Computed values

MgH2CdO2Cl2 in P3m1 was studied in r2SCAN+D4, where its electron band mass equals 0.41 m₀.

Within PBEsol, Ta3NbCo4Si4 in P-43m is found to have an electron band mass of 0.25 m₀.

MgZn3Hg2O6 in Pm was studied in r²SCAN, where its electron band mass equals 0.30 m₀.

RbKZn2As2 in P-3m1 was studied in LDA, where its electron band mass equals 0.05 m₀.

NaAg2TlCl6 in R3 was studied in r2SCAN+SOC, where its electron band mass equals 0.58 m₀.

Pb5S4Se in R-3m was studied in HSE06 (remark: doubtful), where its electron band mass equals 0.16 m₀.

CaZrTi2O7 in C2 was studied in r²SCAN (remark: doubtful), where its electron band mass equals 2.70 m₀.

Ba2RhTaO6 in Fm-3m was studied in LDA (remark: doubtful), where its electron band mass equals 0.42 m₀.

SiC3N4 in Pm was studied in r2SCAN+D3(BJ), where its electron band mass equals 0.73 m₀.

Cd4ZnS4Te in I-4m2 was studied in PBEsol, where its electron band mass equals 0.09 m₀.

InAsO4 in I41/a was studied in PBEsol, where its electron band mass equals 0.20 m₀.

Within r²SCAN, InSbS in P21/m is found to have an electron band mass of 0.17 m₀.

Within PBEsol, MgSnN2 in I-42d is found to have an electron band mass of 0.13 m₀.

Al4BAs5 in R3m was studied in HSE06, where its electron band mass equals 0.14 m₀.

Within LAK, CuAsO4 in I-4 is found to have an electron band mass of 3.09 m₀.

BSiPN4 in R3 was studied in WC, where its electron band mass equals 1.50 m₀.